crystal; symmetry; system; theory; remark; result; experiment
TaP; P-62m; -; AM05; -; density of states within about 0.2 eV of the Fermi level 0.399 states/eV per atom; -
triclinic C₁₀H₆Cl₆N₂O₂; P1̄; -; HSE06+D3(BJ); doubtful: it includes the strain energy of another functional's geometry; formation energy -0.2 eV/atom; -
monoclinic BiInS₃Sb₂Te₃; Cm; Cm atomic arrangement with 100% mixed pairs; LDA; doubtful: it includes the strain energy of another functional's geometry; energy relative to the Pm order -3.212 meV/atom; -
2H-AlN; -; under +3.38% shear between [112̄0] and [11̄00]; HSE06+BSE; -; refractive index at 589 nm with excitons 2.212; unstrained AlN (P63mc): refractive index 2.15 (at 413.3 nm)
orthorhombic CGeSi₅Sn; P222; uniaxial strain ε = -3% along [001]; GGA-PBEsol; -; "density of states within about 0.2 eV of the Fermi level 0.169 states/eV per atom; energy relative to the unstrained cell 5.174 meV/atom; uniaxial stress, positive in tension -2.749 GPa"; -
cubic As₂Zn; Pa3̄; -; GGA-PBEsol; doubtful; energy relative to the P-3m1 structure 33.62 meV/atom; -
Hf2Pt3Si4; P-3m1; -; PET-OMat-S (machine-learned potential); -; formation energy -0.6 eV/atom; -
pyrite-type F₂Ni; -; ↑↑ spin arrangement; OFR2; -; net magnetic moment 0.7 μB/atom; -
trigonal CsF₆LuZn; P312; -; GGA-PBEsol; without LO-TO splitting; highest zone-center phonon frequency 470 cm-1; -
monoclinic CdCu₂GeS₃Se; Cm; -; HSE; -; mean electron effective mass 0.16 m_e; -
trigonal AgBi₂HgSr₂; P3m1; (0001) plane strained biaxially by -1.5%; r²SCAN; -; "density of states within about 0.4 eV of the Fermi level 0.215 states/eV per atom; energy relative to the unstrained cell 4.108 meV/atom; mean in-plane stress, positive in tension -1.423 GPa"; -
Hf6NO; R-3; at 6 GPa; GGA-PBEsol; -; density of states within about 0.2 eV of the Fermi level 0.506 states/eV per atom; -
tetragonal Ag₃NbZn₂; P4/mmm; -; BEEF-vdW; -; volume 17 Å³/atom; -
hexagonal Xe; P6₃/mmc; -; r²SCAN+rVV10; -; volume 57 Å³/atom; -
C7H3F2As; P21/m; -; rVV10; -; lowest optical phonon at the zone centre (negative if imaginary) 26.89 cm⁻¹; -
orthorhombic CFeY₂; Immm; AFM stacking of FM (110) layers; AM05; -; "density of states within about 0.4 eV of the Fermi level 0.872 states/eV per atom; largest spin moment on one atom 1.097 μB; energy relative to the ferromagnetic start -3.90 meV per Fe atom"; -
monoclinic AsFeP; P2/m; -; B1WC; -; calculated band gap 1.3 eV; -
monoclinic C₂H₄P₄; Cc; -; HSEsol; -; calculated band gap 3.0 eV; -
rhombohedral AgF₆InLi₂; R3; -; evGW0@r²SCAN; -; calculated smallest direct gap 6.038 eV; -
tetragonal Co₈Ta; I4/mmm; FM state; r²SCAN; doubtful: it includes the strain energy of another functional's geometry; formation energy 0.0 eV/atom; -
RuNi2Si2; I4/mmm; -; r²SCAN; -; volume 12 Å³/atom; -
monoclinic Ge₅SrTe₆; C2/m; -; PET-OMat-S (machine-learned potential); -; volume 30 Å³/atom; -
tetragonal GaIn₂PtZr₄; I4mm; -; r²SCAN+SOC; doubtful: it includes the strain energy of another functional's geometry; formation energy -0.6 eV/atom; -
tetragonal CoGeLa; P4/nmm; -2.25% biaxial strain parallel to (001), zero out-of-plane strain; GGA-PBEsol; doubtful; energy relative to the unstrained cell 12.92 meV/atom; -